Q: What does PBE0-D3(BJ)//ωB97X-D3(BJ) give for the gas-phase dissociation MnCp(CO)2(PH3) → MnCp(CO)(PH3) + CO (remark: not checked against measurements; the double hybrid and the other functionals disagree; a ground state's spin is unsure)?
A: The bond dissociation energy at 0 K is 1.94 eV.

Task: estimate the hybrid DFT (HSE06) result for Hf on Si's site next to Sn on Si's site in α-quartz SiO2 in P3221 (charge -1, spin 1/2, about C1 symmetry, nucleus: Si with 4 O at 1.59 to 1.64 Å, 3.03 Å from the atom with the most spin) (remark: a lower, rearranged state exists; the isotropic part lacks core polarization).
Answer: smallest-magnitude principal value of the ²⁹Si hyperfine tensor 6.60 MHz, median-magnitude eigenvalue of A(²⁹Si) 7.82 MHz and silicon-29 hyperfine interaction along the principal axis of strongest coupling 8.42 MHz

Q: What does ωB97M-V/SMD//B3LYP-D4 give for OH⁻ cleavage of Si-C in SiF$_{3}$-C$_{2}$H$_{5}$(aq), a cluster model of a low-κ film as made or after plasma (3 further explicit waters, etchant at 1 mol/L, associative path) (remark: this method missed its lab check)?
A: The G(reactant complex) − G(separated reactants) at 25 °C is 33.8 kJ/mol, the free energy of TS1 (Si–O formation with H transfer) relative to the isolated reactants at 25 °C is 35.7 kJ/mol, the free energy of the adduct intermediate relative to the isolated reactants at 25 °C is -46.0 kJ/mol, the ΔG of TS2 relative to the separated reactants (Si–O formation, Si–C cleavage and H transfer, 25 °C) is 95.1 kJ/mol and the relative free energy of the product complex (PC) at 25 °C, with the sum of the isolated reactants set to zero is -153.1 kJ/mol.

Task: estimate the optB86b-vdW on r2SCAN geometries result for vacancy-mediated zirconium diffusion in Ru-Al compound RuAl in Pm$\bar{3}$m (starting from Zr on Ru's site and a vacancy of Ru, whose lowest pair has Zr moved to Al's site, rich limits set by the pure elements or spontaneous vacancies, ignoring other compounds) (remark: the same calculation in r2SCAN missed its lab check; an upper bound; diffusion in real samples may be far faster).
Answer: Q with thermal equilibrium vacancies (Ru-rich limit) 3.78 eV and Q with thermal equilibrium vacancies (Al-rich limit) 2.52 eV

Task: estimate the DFT (PBEsol) result for polar orthorhombic ZrO$_{2}$ (space group 29) with cation-site Sc at 12.5% and compensating O vacancies on 3.12% of the O sublattice ((001) film at 0% biaxial strain, one quasi-random Zr28Sc4O62 cell, lowest unconstrained path found for polarization reversal in 32 formula units) (remark: not checked against measurements).
Answer: transition-state energy for polarization switching, relative to the initial polar state 10.4 meV per formula unit

Q: What does HISS give for a V_N–O complex near the Si(001)/Si$_{3}$N$_{4}$ interface (0.3 Å into the amorphous Si3N4 from interface 1) (remark: one site in one model; the carrier is trapped on other atoms nearby; the defect moves or rebonds away from this site; includes a wider rearrangement of the stack; its depth differs with its charge; not checked against measurements)?
A: The oxygen binding energy referenced to the free atom for a Fermi level in the middle of the silicon band gap (positive when bound) is 10.43 eV.

Task: estimate the RPBE result for diffusion of the interstitial O along the coincidence interface of Al-terminated θ-CuAl2(001) with Ta-terminated WC-type TaN(0001) (matched at 3:15 surface cells, rotated by 15°, TaN strained by 0.1% and -3.7%) (remark: the same calculation in r2SCAN missed its lab check; an idealized interface).
Answer: migration barrier along [010] 1.71 eV, migration barrier along [$\bar{1}$00] 1.71 eV, lowest-direction migration energy relative to bulk 0.64 eV and migration barrier in the easiest direction minus the bulk's, plus the segregation energy -0.11 eV

Q: What does rev-vdW-DF2 on r2SCAN+rVV10 geometries give for lone cadmium atom on a free-standing one-layer GaSe membrane with one missing Se atom in the top face (remark: the same calculation in r2SCAN+rVV10 missed its lab check)?
A: The E$_{TS}$ (through-sheet penetration, free atom = 0) is 1.30 eV and the energy at the top of the pass-through path measured from the adatom state on the pristine monolayer is 1.42 eV.